Calculated properties

compound  symmetry  system  method  result
MnBaN3  -  (100)-cut slab, thickness t ≈ 8 Å (ordered-cell indices), Tc substitution at the outermost Mn sites  r2SCAN  N(E) within ~0.2 eV of E_F 0.424 states/eV per atom
IrHfCa  P4/nmm, #129  (100) facet, 11.2 Å thick film  r²SCAN+SOC  N(E) within ~0.2 eV of E_F 0.902 states/eV per atom
Al4Cu5Ni  Cm, #8  (010) facet, 8.1 Å thick film  PBEsol  N(E) within ~0.2 eV of E_F 0.418 states/eV per atom
SnZn2As3  Cc, #9  (010) facet, 18.3 Å thick film  LDA  N(E) within ~0.2 eV of E_F 0.443 states/eV per atom
Au2PdMg4  R-3m, #166  (0001) facet, 21.9 Å thick film  r2SCAN  N(E) within ~0.2 eV of E_F 0.336 states/eV per atom
Ga2Ag5Ba  Immm, #71  -  PBEsol  N(E) within ~0.2 eV of E_F 0.449 states/eV per atom; modulus of rigidity (Hill average) 20.87 GPa; E_VRH 57.02 GPa; ν_VRH 0.366; polycrystalline longitudinal sound velocity 3.460 km/s; transverse sound velocity v_t of the polycrystalline aggregate 1.591 km/s
Nb4Ru  C2/m  -  HSE06  N(E) within ~0.2 eV of E_F 0.593 states/eV per atom
Fe  Fm-3m  (111) surface, 7.9 Å film  LDA  N(E) within ~0.2 eV of E_F 2.211 states/eV per atom
NiPtW  I4mm, #107  (100) facet, 6.8 Å thick film  PBEsol  N(E) within ~0.2 eV of E_F 0.920 states/eV per atom; spin polarization near E_F -11.15 %; largest local magnetic moment (spin contribution) 0.365 Bohr magnetons
Bi2Zn2Ba  I4/mmm, #139  -  BLYP  N(E) within ~0.2 eV of E_F 0.279 states/eV per atom
CoY3  Pnma, #62  (001) facet, 15.4 Å thick film  r2SCAN  N(E) within ~0.2 eV of E_F 1.225 states/eV per atom
NdCo2As2  I4/mmm  (101) surface, 7.4 Å film  PBEsol  N(E) within ~0.2 eV of E_F 3.584 states/eV per atom; spin polarization near E_F 85.36 %; largest local magnetic moment (spin contribution) 3.175 Bohr magnetons